First-principles data

Formula	System	Functional	Remark	Electron barrier (interface that the polarization points away from) [eV]	Electron barrier (interface that the polarization points toward) [eV]	Hole barrier (interface that the polarization points away from) [eV]	Hole barrier (interface that the polarization points toward) [eV]
short-circuited Pt(111)/Hf0.5Zr0.5O2(111)/Pt(111) capacitor with the film in the ferroelectric Pca2_1 phase	6 cation planes thick, ordered alloy, fcc Pt strained to fit the film, abrupt single-domain model, polarization counted from cubic fluorite, with Y in place of all the outermost cations and 1/2 O removed for each outermost cation at its top interface, polarized toward the top interface	LDA on r2SCAN+rVV10 geometries	the same calculation in HSE06 missed its lab check; an electrode reconstructed	2.02	2.33	1.89	1.58